Crystal	Symmetry	Case	Functional	Remark	Result
PaPbK2S4	#10	-	hybrid DFT (HSE06)	-	computed direct gap E$_g$^dir 2.14 eV
Ba$_2$Pd$_4$Ge$_3$As	P-4m2	-	DFT (r2SCAN)	-	shear modulus G 28.1 GPa; Young's modulus 75.3 GPa; Poisson's ratio 0.34; volumetric mass density 7.78 g/cc; incompressibility K 78.4 GPa; universal elastic anisotropy index 0.78
Mn$_3$VO$_6$	Cmc2$_1$	-	r2SCAN+U	-	maximum integrated spin magnetization within an atomic sphere 4.16 μB; average spin splitting in the highest 1 eV of occupied states 0.014 eV; average spin splitting within 1 eV above the conduction band minimum 0.007 eV; energy by which the best altermagnetic configuration is favored over the best non-altermagnetic one 1.0 meV per magnetic atom
TlB$_3$O$_5$	C2/c	-	DFT (r2SCAN)	-	energy above the convex hull 0.0 meV/atom; crystal binding energy relative to isolated atoms 6.21 eV atom⁻¹; volumetric mass density 5.37 g/cc; ΔH$_f$ (incl. SOC) -2.316 eV atom⁻¹
NH4GdP4O12	C2/c	-	DFT (r2SCAN)	-	K/G 1.15; speed of longitudinal sound waves 4.92 km s⁻¹; shear wave velocity 3.13 km s⁻¹; mean sound velocity v$_m$ 3.44 km s⁻¹; characteristic Debye temperature Θ 461 K; minimum lattice contribution to the thermal conductivity 1.3 W/m-K
perovskite ErMnO$_3$	-	-	r2SCAN+U	-	effective density of states in the valence band at 300 K 1.1e+20 per cm³; splitting between the top valence band and the next same-spin band 0.56 eV; energy separation between the spin-up and spin-down valence-band maxima 1.73 eV
TbZnPO	R-3m	-	r2SCAN shifted to the HSE06 gap	4f levels left out	computed onset energy in excess of the band gap E$_g$ 0.70 eV; direct-transition absorption onset at α = 10 × 10⁴ cm⁻¹ 3.39 eV; direct-transition absorption coefficient α(589 nm) 0.012 per μm; theoretical maximum power conversion efficiency of a 0.5 μm thick solar cell from direct absorption 8.5 %
BaAlGe	P6$_3$/mmc	-	DFT (r2SCAN)	-	principal EFG component V$_{zz}$ at the Al site 0.05 ×10²¹ V/m²; asymmetry parameter η of the Al EFG tensor 0.00; abs(C$_Q$) for Al 0.161 MHz; position of the highest-frequency peak in the aluminum NQR spectrum 0.048 MHz; principal EFG component V$_{zz}$ at the Ge site -0.80 ×10²¹ V/m²; asymmetry parameter η of the Ge EFG tensor 0.00
Mn$_4$FeGe$_3$	P-31m	-	DFT (r2SCAN)	-	mean atomic volume 13.9 Å3/atom
C$_{14}$H$_{12}$CdO$_7$	Ima2	-	r2SCAN+rVV10	-	energy above the convex hull 166 meV/atom; crystal binding energy relative to isolated atoms 5.10 eV atom⁻¹; volumetric mass density 2.01 g/cc
YbB$_4$O$_7$	Pmn2$_1$	-	r2SCAN shifted to the HSE06 gap with spin–orbit coupling	-	direct-transition absorption onset at α = 1 × 10⁴ cm⁻¹ 4.76 eV; computed onset energy in excess of the band gap E$_g$ 0.42 eV; direct-transition absorption onset at α = 10 × 10⁴ cm⁻¹ 5.85 eV; direct-transition absorption coefficient α(589 nm) 0.00 per μm; theoretical maximum power conversion efficiency of a 0.5 μm thick solar cell from direct absorption 0.0 %
Y$_2$Au$_3$InAl$_4$	P-4m2	-	DFT (r2SCAN)	-	absorption cross section per unit volume of a small sphere in water from 400 to 700 nm 16 μm²/μm³; absorption cross section per unit volume of a small sphere in water from 700 to 1350 nm 7.8 μm²/μm³
Na$_2$TiCl$_6$	R-3	-	r2SCAN+rVV10	-	abs(C$_Q$) for Ti 0.469 MHz; position of the highest-frequency peak in the titanium NQR spectrum 0.101 MHz; principal EFG component V$_{zz}$ at the Cl site 7.90 ×10²¹ V/m²; asymmetry parameter η of the Cl EFG tensor 0.01; abs(C$_Q$) for Cl 15.6 MHz; position of the highest-frequency peak in the chlorine NQR spectrum 7.80 MHz
BaYSi4N7	P63mc	-	DFT (r2SCAN)	-	CBM effective mass 0.51 m_e
MgV$_4$O$_{10}$	Amm2	-	r2SCAN+U shifted to the HSE06 gap	-	computed onset energy in excess of the band gap E$_g$ 0.37 eV; direct-transition absorption onset at α = 10 × 10⁴ cm⁻¹ 4.27 eV; direct-transition absorption coefficient α(589 nm) 0.069 per μm; theoretical maximum power conversion efficiency of a 0.5 μm thick solar cell from direct absorption 5.7 %
Zr$_4$SiAs	P4/mcc	-	DFT (r2SCAN)	-	number of 4d electrons per zirconium atom in filled states 3.1; E$_F$-referenced center of mass of the occupied Zr 4d partial DOS -1.76 eV; number of 3p electrons per silicon atom in filled states 3.0; E$_F$-referenced center of mass of the occupied Si 3p partial DOS -3.12 eV; number of 4s electrons per arsenic atom in filled states 1.5; E$_F$-referenced center of mass of the occupied As 4s partial DOS -12.13 eV
LaMgSn	P4/nmm	-	DFT (r2SCAN)	-	unscreened Drude plasma frequency ħω_p 1.97 eV; position of the lowest plasmon resonance 12.37 eV; percentage of solar radiation absorbed by an opaque slab 51 %; daylight transmittance of a 10 nm film 21 %; hyperbolic window width 0.00 eV; average interband contribution to Im(ε) in the 800–2500 nm range 16
Ag$_{14}$ZnSi	Amm2	-	DFT (r2SCAN)	-	average Bader charge of Ag -0.02 e; average Bader charge of Zn 0.33 e; average Bader charge of Si -0.03 e
AgFeCr$_4$Se$_8$	F-43m	-	DFT (r2SCAN)	-	principal EFG component V$_{zz}$ at the Ag site 0.00 ×10²¹ V/m²; principal EFG component V$_{zz}$ at the Fe site 0.00 ×10²¹ V/m²; principal EFG component V$_{zz}$ at the Cr site -0.58 ×10²¹ V/m²; asymmetry parameter η of the Cr EFG tensor 0.00; abs(C$_Q$) for Cr 2.11 MHz; position of the highest-frequency peak in the chromium NQR spectrum 1.06 MHz
Yb2HgO4	C2/m	-	DFT (r2SCAN)	-	Yb-site μ$_{spin}$ magnitude (incl. SOC) 0.85 μB
NaLaEuF$_6$	P3	-	DFT (r2SCAN)	-	saturation magnetization 0.64 T
Ra$_2$CoB$_6$O$_{12}$	R-3	-	hybrid DFT (HSE06)	-	computed energy gap 5.02 eV
Ba2Sc2Bi2P	I4/mmm	-	r2SCAN+rVV10	metallic, and in good metals electrons carry most of the heat	K/G 1.65; speed of longitudinal sound waves 3.64 km s⁻¹; shear wave velocity 2.11 km s⁻¹; mean sound velocity v$_m$ 2.34 km s⁻¹; characteristic Debye temperature Θ 219 K; minimum lattice contribution to the thermal conductivity 0.43 W/m-K
LaScZn$_{17}$	R3m	-	DFT (r2SCAN)	-	number of 3d electrons per zinc atom in filled states 10; E$_F$-referenced center of mass of the occupied Zn 3d partial DOS -7.75 eV
CuHPO3·2H2O	P21/c	-	r2SCAN+rVV10	-	average QTAIM atomic volume of Cu 9.4 Å3; average QTAIM atomic volume of H 3.2 Å3; average QTAIM atomic volume of P 3.7 Å3; average QTAIM atomic volume of O 15.0 Å3
C16H36Ag2N4O5	C2	-	r2SCAN+rVV10	-	shear modulus G 3.6 GPa; Young's modulus 10.0 GPa; Poisson's ratio 0.38; volumetric mass density 1.80 g/cc; incompressibility K 12.7 GPa; universal elastic anisotropy index 5.1
C$_6$H$_9$AsO$_6$	R3c	-	r2SCAN+rVV10	-	shear modulus G 4.3 GPa; Young's modulus 11.6 GPa; Poisson's ratio 0.34; volumetric mass density 1.91 g/cc; incompressibility K 12.0 GPa; universal elastic anisotropy index 0.08
Na$_2$PaSnTe$_4$	P2/m	119Sn Mössbauer spectrum	r2SCAN+rVV10	-	Sn Mössbauer isomer shift with respect to CaSnO$_3$ or SnO$_2$ 3.70 mm/s; Sn Mössbauer ΔE$_Q$ -0.22 mm/s; principal EFG component V$_{zz}$ at the Sn site 2.63 ×10²¹ V/m²; asymmetry parameter η of the Sn EFG tensor 0.04
TmScIn$_2$Te$_4$	P2/m	-	r2SCAN+rVV10	-	principal EFG component V$_{zz}$ at the Sc site -0.55 ×10²¹ V/m²; asymmetry parameter η of the Sc EFG tensor 0.14; abs(C$_Q$) for Sc 2.93 MHz; position of the highest-frequency peak in the scandium NQR spectrum 0.627 MHz
Ir$_2$CoSi	Cmcm	-	DFT (r2SCAN)	-	saturation magnetization 0.52 T; spin polarisation P(E$_F$) -5 %
Li4BeI6	Cc	-	r2SCAN+rVV10	-	mean atomic volume 31.7 Å3/atom
Pd$_5$Au$_2$Al	I4/mmm	-	DFT (r2SCAN)	-	real dielectric function ε$_1$(633 nm) -11; ε$_2$ at 633 nm 21